monoclinic hafnium(IV) oxide (P21/c), Se substituting for O, charge -1, spin 1/2, on the O site with 3 Hf at a mean 2.08 Å, about C1 symmetry, nucleus: Se with 4 Hf at 2.45 to 2.96 Å and 3 O at 2.66 to 2.78 Å, part of the defect, 2.47 Å from the atom with the most spin by HSE06 => Voronoi spin population of the atom 0.011 electrons, atomic s spin population ρs (PAW sphere) -0.001 electrons, local p-channel spin population (PAW-sphere projection) -0.005 electrons, Nd↑ − Nd↓ in the atom's PAW sphere 0.004 electrons
4H-SiC (P63mc), Sc on Si's site next to vanadium (V, which isn't a vacancy) on Si's site, 4H polytype, charge -1, spin 1/2, on the quasi-cubic site of Si and the quasi-cubic site of Si, about C1 symmetry, nucleus: Si with 4 C at 1.87 to 1.90 Å, 3.05 Å from the atom with the most spin, mean of 2 alike by r²SCAN on HSE06 geometries => Voronoi spin population of the atom 0.010 electrons